Calculated properties

| Formula | System | Theory | Remark | Relative TS energy ΔE<sub>TS</sub> (w.r.t. the gas-phase reactant and guest-free glass) [eV] | Activation energy E<sub>a</sub> from the lowest-energy pre-reaction state at the bond [eV] |
|---|---|---|---|---|---|
| vitreous Si<sub>4</sub>O<sub>5</sub>N<sub>2</sub> | reaction Si-N + HBr → Si-Br + H-N of one molecule with one Si-N bond, single site selected for a low product, r(Si–N) = 1.75 Å, 2 O + 2 N on the attacked Si, 3 Si on the leaving N, angles to the bond 88°/137° | PBE0-D3(BJ) on r2SCAN+rVV10 geometries | barely checked against measurements; a learned potential made the glass; probably about 0.2 eV too low, to judge by coupled cluster on molecules | 0.55 | 0.86 |
| Si-rich hydrogenated amorphous silicon nitride (a-SiN:H, 13 at.% H, Si<sub>52</sub>N<sub>56</sub>H<sub>16</sub> supercell) | reaction Si-H + HCl → Si-Cl + H2 of one molecule with one Si-H bond, on average for 3 bonds taken as representative | r2SCAN on r2SCAN+rVV10 geometries | barely checked against measurements; the glass is a bond-switching model; probably about 0.2 eV too low, to judge by coupled cluster on molecules; many such bonds gave no path; at some sites a higher saddle may lie on the way | 1.71 | 1.41 |
| H-free amorphous silicon oxycarbide with 9 at.% C (Si<sub>42</sub>C<sub>10</sub>O<sub>64</sub> model) | reaction Si-C + HBr → Si-Br + H-C of one molecule with one Si-C bond, Si–C 1.89 Å, one bond taken as typical, target Si linked to 2 O and 2 C, outgoing C linked to 4 Si at 82°/112°/120° to the bond | r2SCAN on r2SCAN+rVV10 geometries | barely checked against measurements; the glass is a bond-switching model; probably about 0.2 eV too low, to judge by coupled cluster on molecules | 3.26 | 3.42 |
| a-SiO<sub>2</sub> after densification | reaction Si-O + H2 → Si-H + H-O of one molecule with one Si-O bond, on average for 3 bonds taken as representative | PBE0-D3(BJ) on r2SCAN+rVV10 geometries | barely checked against measurements; the glass is a bond-switching model; probably about 0.2 eV too low, to judge by coupled cluster on molecules; at some sites a higher saddle may lie on the way | 2.68 | 2.54 |